The neutral tin vacancy (VSn) (site 1 of 2) in a sheet of O$_{4}$PbSn$_{3}$ (32-atom simulation cell) was studied in r2SCAN+rVV10 (remark: doubtful), where its electron affinity (EA) equals 5.11 eV.